According to ωB97M-V/SMD//B3LYP-D4 with no outer waters, the aqueous conversion of [Sn(C2O4)2(H2O)2] (octahedral, singlet, ligand bound by 4 carboxyl O) to [Sn(C2HO4)(C2O4)(OH)(H2O)2] (octahedral, singlet, ligand bound by 3 carboxyl O, protonated at carboxyl O) (balanced by liquid water; ligand, in any protonation state: oxalate) (remark: not checked against measurements) has a standard Gibbs energy change at 25 °C of 6.8 kJ/mol. At the r2SCAN-D4/SMD//B3LYP-D4 with no outer waters level, the aqueous conversion of [Mn(C2O4)(OH)(H2O)3]⁻ (octahedral, sextet, ligand bound by 2 carboxyl O) to [Mn(C2O4)(OH)(H2O)2]⁻ (trigonal bipyramidal, sextet, ligand bound by 2 carboxyl O) (balanced by liquid water; ligand, in any protonation state: oxalate) (remark: not checked against measurements) shows a standard Gibbs energy change at 25 °C of -2.9 kJ/mol. At the ωB97M-V/SMD//B3LYP-D4 with 12 explicit outer waters and a learned potential's vibrations level, the aqueous conversion of [Ca(C6H6O7)(H2O)5] (dodecahedral, singlet, ligand bound by 1 alcohol OH and 2 carboxyl O, protonated at carboxyl O and coordinated alcohol O) to [Ca(C6H6O7)(H2O)6] (capped octahedral, singlet, ligand bound by 1 carboxyl O, protonated at alcohol O and carboxyl O) (balanced by liquid water; ligand, in any protonation state: citrate) (remark: not checked against measurements; unsure by about 10 kJ/mol) shows a standard Gibbs energy change at 25 °C of 9.0 kJ/mol. According to r2SCAN-D4/SMD//B3LYP-D4 with no outer waters, the aqueous conversion of [Y(C2H7O7P2)(H2O)6]²⁺ (square antiprismatic, singlet, ligand bound by 2 phosphoryl O, protonated at alcohol O and phosphoryl O ×3) to [Y(C2H7O7P2)(H2O)7]²⁺ (dodecahedral, singlet, ligand bound by 1 phosphoryl O, protonated at alcohol O and phosphoryl O ×3) (balanced by liquid water; ligand, in any protonation state: 1-hydroxyethane-1,1-diphosphonate) (remark: not checked against measurements) has a standard Gibbs energy change at 25 °C of 2.0 kJ/mol. At the ωB97M-V/SMD//B3LYP-D4 with no outer waters level, the aqueous conversion of [Pt(C5H7O2)(OH)3(H2O)2] (octahedral, singlet, ligand bound by 1 C) to [Pt(C5H7O2)(OH)3(H2O)] (octahedral, singlet, ligand bound by 2 carbonyl O) (balanced by liquid water; ligand, in any protonation state: acetylacetonate) (remark: not checked against measurements) shows a standard Gibbs energy change at 25 °C of -10.5 kJ/mol. According to r2SCAN-D4/SMD//B3LYP-D4 with no outer waters, the aqueous conversion of [Mn(SO4)(OH)(H2O)4]⁻ (distorted octahedral, sextet, ligand bound by 1 sulfuryl O) to [Mn(SO4)(OH)(H2O)3]⁻ (trigonal bipyramidal, sextet, ligand bound by 1 sulfuryl O) (balanced by liquid water; ligand, in any protonation state: sulfate) (remark: not checked against measurements) has a standard Gibbs energy change at 25 °C of -5.3 kJ/mol. At the LC-ωPBE-D3(BJ)/SMD//B3LYP-D4 with no outer waters level, the aqueous conversion of [Cd(C2H7O7P2)(H2O)4]⁺ (octahedral, singlet, ligand bound by 1 alcohol OH and 1 phosphoryl O, protonated at coordinated alcohol O and phosphoryl O ×3) to [Cd(C2H7O7P2)(H2O)5]⁺ (octahedral, singlet, ligand bound by 1 phosphoryl O, protonated at alcohol O and phosphoryl O ×3) (balanced by liquid water; ligand, in any protonation state: 1-hydroxyethane-1,1-diphosphonate) (remark: not checked against measurements) shows a standard Gibbs energy change at 25 °C of 9.5 kJ/mol. According to LC-ωPBE-D3(BJ)/SMD//B3LYP-D4 with no outer waters, the aqueous conversion of [Fe(H3SiO4)(OH)(H2O)4] (octahedral, quintet, ligand bound by 1 O, protonated at O ×3) to [Fe(H3SiO4)(OH)(H2O)3] (square pyramidal, quintet, ligand bound by 1 O, protonated at O ×3) (balanced by liquid water; ligand, in any protonation state: silicate) (remark: not checked against measurements) has a standard Gibbs energy change at 25 °C of -12.3 kJ/mol.